Computed values

DFT-r2SCAN predicts that the CoPt<sub>2</sub>Ni(11-20) surface [R-3m] (4.0 Å film) has a DOS near E<sub>F</sub> (about ±0.2 eV) of 0.865 states/eV per atom, a spin polarization near E<sub>F</sub> of -53.88 % and a largest single-site spin moment (m<sub>max</sub>) of 2.177 μ_B.
vdW-DF3-opt2 predicts that the (10-10) surface of Sr3AuIn3Ge2 [P-62m] (13.0 Å film) has a DOS near E<sub>F</sub> (about ±0.2 eV) of 0.442 states/eV per atom.
DFT-HSE06 predicts that the La<sub>2</sub>Zn<sub>6</sub>Ge<sub>3</sub>(10-10) surface [P-62m] (6.6 Å film) (remark: doubtful) has a DOS near E<sub>F</sub> (about ±0.2 eV) of 0.329 states/eV per atom.
DFT-r2SCAN gives the (100) surface of AgIn4 [I4/m] (6.9 Å film) (remark: doubtful) a DOS near E<sub>F</sub> (about ±0.2 eV) of 0.443 states/eV per atom.
WC gives the Mg<sub>3</sub>Y<sub>3</sub>Au<sub>2</sub>Cu(10-10) surface [P-62m] (19.6 Å film) a DOS near E<sub>F</sub> (about ±0.2 eV) of 0.863 states/eV per atom.
DFT-PBEsol predicts that the Z-phase TaCrN(100) surface (4.5 Å film) (remark: doubtful) has a DOS near E<sub>F</sub> (about ±0.2 eV) of 0.744 states/eV per atom, a spin polarization near E<sub>F</sub> of 14.38 % and a largest single-site spin moment (m<sub>max</sub>) of 2.057 μ_B.
MVS gives a slab model of the (110) surface of TiPd<sub>2</sub>Sn (about 9 Å thick, with Fe for the outermost Pd) (remark: doubtful) a DOS near E<sub>F</sub> (about ±0.2 eV) of 0.623 states/eV per atom, a spin polarization near E<sub>F</sub> of -16.63 % and a largest single-site spin moment (m<sub>max</sub>) of 2.692 μ_B.
DFT-HSE06 gives the La<sub>6</sub>Sn<sub>3</sub>O<sub>2</sub>(101) surface [I4/mmm] (9.5 Å film) a DOS near E<sub>F</sub> (about ±0.2 eV) of 0.585 states/eV per atom.
r²SCAN+SOC predicts that Ir<sub>4</sub>Rh [I4/m] has a DOS near E<sub>F</sub> (about ±0.2 eV) of 0.959 states/eV per atom.
DFT-r2SCAN gives the (110) surface of Ti3WNi2 [P4/mmm] (8.7 Å film) a DOS near E<sub>F</sub> (about ±0.2 eV) of 1.240 states/eV per atom.
DFT-r2SCAN predicts that the MgYAu<sub>2</sub>(110) surface [P4/mmm] (9.6 Å film) (remark: doubtful) has a DOS near E<sub>F</sub> (about ±0.2 eV) of 0.610 states/eV per atom.
BLYP predicts that 9R metallic lithium has a DOS near E<sub>F</sub> (about ±0.2 eV) of 0.497 states/eV per atom and an average Fermi velocity of 7.655 10⁵ m/s.
rev-vdW-DF2 predicts that the (001) surface of TaNbGe [Pnma] (16.9 Å film) has a DOS near E<sub>F</sub> (about ±0.2 eV) of 0.515 states/eV per atom.
DFT-PBEsol predicts that the Co<sub>2</sub>PtNi<sub>2</sub>(001) surface [C2/m] (4.0 Å film) has a DOS near E<sub>F</sub> (about ±0.2 eV) of 1.574 states/eV per atom, a spin polarization near E<sub>F</sub> of -73.37 % and a largest single-site spin moment (m<sub>max</sub>) of 2.041 μ_B.
HSEsol gives a slab model of the (100) surface of CoCu<sub>2</sub>Al<sub>4</sub> (about 12 Å thick (on the ordered crystal's own axes), with Sn for the outermost Al) a DOS near E<sub>F</sub> (about ±0.2 eV) of 0.383 states/eV per atom.
DFT-r2SCAN predicts that a (001) film of Y2Pt6Al (about 12 Å thick (on the ordered crystal's own axes), with Au for the outermost Pt) (remark: doubtful) has a DOS near E<sub>F</sub> (about ±0.2 eV) of 0.468 states/eV per atom.
DFT-r2SCAN gives the (001) surface of La5Ga2 [C2/c] (13.0 Å film) a DOS near E<sub>F</sub> (about ±0.2 eV) of 1.147 states/eV per atom.
DFT-r2SCAN predicts that the Co<sub>2</sub>AgSn<sub>4</sub>(10-11) surface [R-3m] (7.1 Å film) has a DOS near E<sub>F</sub> (about ±0.2 eV) of 0.631 states/eV per atom.
r²SCAN+SOC gives Ta<sub>3</sub>Nb<sub>2</sub>Au [P4/mmm] a DOS near E<sub>F</sub> (about ±0.2 eV) of 0.908 states/eV per atom.
DFT-PBEsol gives the TaRh(001) surface [P4/nmm] (6.0 Å film) (remark: doubtful) a DOS near E<sub>F</sub> (about ±0.2 eV) of 1.364 states/eV per atom.
DFT-r2SCAN predicts that the ordered TiGe<sub>0.5</sub>Si<sub>1.5</sub>(110) surface [Pmm2] (9.0 Å film) (remark: doubtful) has a DOS near E<sub>F</sub> (about ±0.2 eV) of 0.582 states/eV per atom.
DFT-PBEsol gives the (101) surface of Ag9Cu [P4/mmm] (11.3 Å film) a DOS near E<sub>F</sub> (about ±0.2 eV) of 0.283 states/eV per atom.
DFT-PBEsol gives Pt<sub>3</sub>Au [Pmmm] a DOS near E<sub>F</sub> (about ±0.2 eV) of 1.425 states/eV per atom and an average Fermi velocity of 3.083 10⁵ m/s.
rev-vdW-DF2 predicts that the RuGeSi(100) surface [P4/nmm] (10.2 Å film) has a DOS near E<sub>F</sub> (about ±0.2 eV) of 0.373 states/eV per atom.
WC predicts that the ZnAl<sub>3</sub>(110) surface [P4/mmm] (10.0 Å film) (remark: doubtful) has a DOS near E<sub>F</sub> (about ±0.2 eV) of 0.342 states/eV per atom.
DFT-PBEsol predicts that the (100) surface of NbVB [I4/mmm] (8.2 Å film) has a DOS near E<sub>F</sub> (about ±0.2 eV) of 0.756 states/eV per atom.
DFT-PBEsol predicts that the Sc<sub>3</sub>Ni<sub>2</sub>Ga(110) surface [P4/mmm] (9.0 Å film) has a DOS near E<sub>F</sub> (about ±0.2 eV) of 0.732 states/eV per atom.
optB86b-vdW predicts that MgScRhPd [F-43m] has a DOS near E<sub>F</sub> (about ±0.2 eV) of 0.510 states/eV per atom and an average Fermi velocity of 4.125 10⁵ m/s.
DFT-HSE06 predicts that CeCoGeH [P4/nmm] has a DOS near E<sub>F</sub> (about ±0.2 eV) of 0.483 states/eV per atom.
HSE12s predicts that the ZrTaIr<sub>2</sub>(110) surface [P4/mmm] (4.2 Å film) has a DOS near E<sub>F</sub> (about ±0.2 eV) of 0.707 states/eV per atom.
DFT (LDA) gives the ZrIrCuAl(110) surface [F-43m] (8.9 Å film) a DOS near E<sub>F</sub> (about ±0.2 eV) of 0.606 states/eV per atom.
DFT-HSE06 gives the (010) surface of Mn3Ga2Al [Cmmm] (11.4 Å film) a DOS near E<sub>F</sub> (about ±0.2 eV) of 0.299 states/eV per atom, a spin polarization near E<sub>F</sub> of -16.42 % and a largest single-site spin moment (m<sub>max</sub>) of 4.208 μ_B.